Computed values

- anatase TiO2 with 1 Sc for Ti and 1 Sb for Ti in 16 formula units, lowest arrangement found, stress-free, space group Pm, the ideal anatase cell's axes a ≤ b: DFT (PBEsol) (remark: not checked against measurements; includes local shifts around the defects) mean polar displacement of Ti along a 0.000 Å, mean polar displacement of Ti along b 0.004 Å, mean polar displacement of Ti along c 0.004 Å
- TiO₂ in the rutile structure with Ti partially replaced by Gd and Ta (1 and 1, respectively, in 16 formula units), lowest-energy configuration found, relaxed to zero stress, space group Cm, parent rutile axes with a ≤ b: DFT (PBEsol) (remark: not checked against measurements; the rutile cell can't hold a distortion that may lower it; functionals disagree on how polar it is; undoped rutile TiO2 comes out much too soft; includes local shifts around the defects) mean polar displacement of Ti along a 0.007 Å, mean polar displacement of Ti along b 0.007 Å, mean polar displacement of Ti along c 0.072 Å
- rutile TiO₂ with 1 Ti replaced by Bi and 1 O by F in a supercell of 16 formula units, minimum-energy configuration among those tried, full stress relaxation, space group 42, ideal-rutile a ≤ b: r²SCAN+rVV10 (remark: not checked against measurements; the rutile cell can't hold a distortion that may lower it; functionals disagree on whether it's polar; undoped rutile TiO2 comes out much too soft; includes local shifts around the defects) mean polar displacement of Ti along a 0.036 Å, mean polar displacement of Ti along b 0.036 Å, mean polar displacement of Ti along c 0.000 Å
- a (001) superlattice of perovskite BaTiO3 and BaZrO3, 2 and 2 cation planes in turn, stress-free, space group Pnc2, pseudocubic axes a ≤ b: DFT (LDA) (remark: not checked against measurements) mean polar displacement of Ti along a 0.150 Å, mean polar displacement of Ti along b 0.150 Å, mean polar displacement of Ti along c 0.000 Å
- perovskite BaTiO3 with 1 Mg for Ti and 2 La for Ba in 8 formula units, lowest arrangement found, stress-free, space group Amm2, pseudocubic axes a ≤ b ≤ c: DFT (LDA) (remark: not checked against measurements; functionals disagree on whether it's polar; includes local shifts around the defects) mean polar displacement of Ti along a 0.000 Å, mean polar displacement of Ti along b 0.071 Å, mean polar displacement of Ti along c 0.071 Å